Q: What does HSE06 on r2SCAN geometries give for an O atom (bonded to 1 In, 1 Ga and 1 Zn at 1.82 to 2.10 Å) in amorphous mixed oxide of indium, gallium and zinc in the atomic proportions 1:1:2 (defect-free, quenched sample 7) (remark: such values missed their lab check; a learned potential made the glass)?
A: The C_Q(¹⁷O) is 4.59 MHz.

Q: What does HSE06 on r2SCAN geometries give for an O atom (bonded to 1 In, 2 Ga and 1 Zn; 3.42 Å from the defect) at an O vacancy holding two H (charge +2; as one H on metal and a hydroxyl; the missing O was bonded to 3 In and 1 Zn; nearest metals In at 2.2 Å, In at 2.4 Å, Zn at 2.5 Å, In at 3.1 Å and In at 3.2 Å) in amorphous mixed oxide of indium, gallium and zinc in the atomic proportions 1:3:6 (remark: such values missed their lab check; a learned potential made the glass)?
A: The C_Q(¹⁷O) is -1.81 MHz.

Task: estimate the HSE06 on r2SCAN geometries result for an O atom (bonded to 1 In and 2 Ga; 3.02 Å from the defect) at an O vacancy (charge 0; the missing O was bonded to 1 In and 3 Ga; nearest metals Ga at 1.6 Å, Ga at 1.7 Å, Ga at 2.3 Å, In at 2.7 Å and Ga at 3.2 Å) in amorphous In-Ga mixed oxide with a molar In-to-Ga ratio of 1:2 (remark: such values missed their lab check; a learned potential made the glass).
Answer: C_Q(¹⁷O) 4.67 MHz

Task: estimate the HSE06 on r2SCAN geometries result for an O atom (bonded to 2 In, 1 Ga and 1 Zn; 3.66 Å from the defect) at an O vacancy holding one H (charge -1; as H on metal; the missing O was bonded to 2 In, 1 Ga and 1 Zn; nearest metals Zn at 2.0 Å, In at 2.2 Å, In at 2.3 Å, Ga at 2.5 Å and Ga at 3.3 Å) in amorphous mixed oxide of indium, gallium and zinc in the atomic proportions 4:1:1 (remark: such values missed their lab check; a learned potential made the glass; it may ionize in a larger cell; metals trap two of the electrons, and in HSE06 such forms are almost never as stable as charge +1).
Answer: C_Q(¹⁷O) -1.96 MHz

Q: What does r2SCAN give for an O atom (bonded to 1 In and 2 Zn; 2.97 Å from the defect) at interstitial H (charge -1; as H on metal; nearest metals In at 1.8 Å, In at 1.9 Å, Zn at 2.9 Å, In at 3.0 Å and In at 3.2 Å) in amorphous In-Zn oxide (In:Zn = 2:1) (remark: such values missed their lab check; a learned potential made the glass; usually not the lowest form at this charge)?
A: The C_Q(¹⁷O) is 4.69 MHz and the asymmetry parameter η of the electric field gradient tensor is 0.22.

Task: estimate the HSE06 on r2SCAN geometries result for an O atom (bonded to 3 In and 1 Zn; 3.18 Å from the defect) at an O vacancy with one H 4.2 Å away (charge -1; as H on metal; the missing O was bonded to 2 In and 2 Zn; the metals nearest to the vacant site are In at 1.6 Å, Zn at 2.0 Å, Zn at 2.5 Å, In at 3.1 Å and Zn at 3.3 Å) in amorphous In-Zn oxide (In:Zn = 1:2) (remark: such values missed their lab check; a learned potential made the glass; it may ionize in a larger cell; metals trap two of the electrons, and in HSE06 such forms are almost never as stable as charge +1).
Answer: C_Q(¹⁷O) 1.97 MHz

Task: estimate the LAK on r2SCAN geometries result for an O atom (bonded to 2 In and 1 Ga; to 2 In, 1 Ga and 1 Zn without the defect; 2.59 Å from the defect) at an O vacancy holding one H (charge -1; as H on metal; the missing O was bonded to 1 In, 1 Ga and 1 Zn; nearest metals In at 1.7 Å, Ga at 1.8 Å, Ga at 2.7 Å, Ga at 3.1 Å and In at 3.7 Å) in amorphous mixed oxide of indium, gallium and zinc in the atomic proportions 3:2:1 (remark: such values missed their lab check; a learned potential made the glass; metals trap two of the electrons, and in HSE06 such forms are almost never as stable as charge +1; includes a lasting rearrangement of the glass).
Answer: C_Q(¹⁷O) 4.38 MHz

Q: What does r2SCAN give for an O atom (bonded to 2 In and 1 Ga; 3.34 Å from the defect) at an O vacancy holding one H (charge +1; as H on metal; the missing O was bonded to 1 In and 2 Ga; nearest metals Ga at 1.8 Å, Ga at 1.9 Å, In at 2.4 Å, Ga at 3.2 Å and Ga at 3.5 Å) in amorphous In-Ga-Zn oxide (In:Ga:Zn = 1:4:1) (remark: such values missed their lab check; a learned potential made the glass)?
A: The C_Q(¹⁷O) is 5.39 MHz and the asymmetry parameter η of the electric field gradient tensor is 0.21.

Q: What does r2SCAN give for an O atom (neighbours Ga at 1.90 Å (which has 4 O), Ga at 1.98 Å (4 O), Ga at 2.01 Å (4 O); 1.87 Å from the defect) at an O vacancy (charge +2; the missing O was bonded to 3 Ga; nearest metals Ga at 1.8 Å, Ga at 1.9 Å, Ga at 3.3 Å, Ga at 3.5 Å and Ga at 3.6 Å) in amorphous In-Ga mixed oxide with a molar In-to-Ga ratio of 1:5 (remark: such values missed their lab check; a learned potential made the glass; includes a lasting rearrangement of the glass)?
A: The C_Q(¹⁷O) is 7.53 MHz and the asymmetry parameter η of the electric field gradient tensor is 0.34.

Task: estimate the HSE06 on r2SCAN geometries result for an O atom (bonded to 4 In; 3.96 Å from the defect) at interstitial H (charge +1; as a hydroxyl; nearest metals In at 2.5 Å, In at 2.6 Å, In at 2.7 Å, In at 2.7 Å and Ga at 3.2 Å) in amorphous In-Ga oxide (In:Ga = 2:1) (remark: such values missed their lab check; a learned potential made the glass).
Answer: C_Q(¹⁷O) -2.81 MHz

Q: What does HSE06 on r2SCAN geometries give for an O atom (bonded to 4 In; 3.95 Å from the defect) at an O vacancy (charge 0; the missing O was bonded to 3 In; nearest metals In at 1.7 Å, In at 1.8 Å, In at 2.1 Å, In at 3.5 Å and In at 3.8 Å) in amorphous In-Zn oxide (In:Zn = 5:1) (remark: such values missed their lab check; a learned potential made the glass; it may ionize in a larger cell)?
A: The C_Q(¹⁷O) is 1.96 MHz.

Q: What does HSE06 on r2SCAN geometries give for an O atom (bonded to 3 In and 1 Ga; to 2 In and 1 Ga without the defect; 3.55 Å from the defect) at interstitial H (charge -1; as a hydroxyl; nearest metals Ga at 2.3 Å, In at 2.8 Å, In at 2.8 Å, In at 2.9 Å and Ga at 2.9 Å) in amorphous mixed oxide of indium, gallium and zinc in the atomic proportions 2:3:1 (remark: such values missed their lab check; a learned potential made the glass; metals trap two of the electrons, and in HSE06 such forms are almost never as stable as charge +1; includes a lasting rearrangement of the glass)?
A: The C_Q(¹⁷O) is 2.02 MHz.